First-principles data

- Ca3PtGa3Sn2 [P-62m], (10-10) facet, 12.5 Å thin film: r2SCAN+SOC DOS within ~0.2 eV of E_F 0.466 states/eV per atom
- Mg4IrPdGe2 [P-6m2], neutral palladium vacancy, 32-site supercell, all Δμ = 0 relative to the elemental phases: SCAN (remark: doubtful: it includes the strain energy of another functional's geometry) formation energy E_f 3.3 eV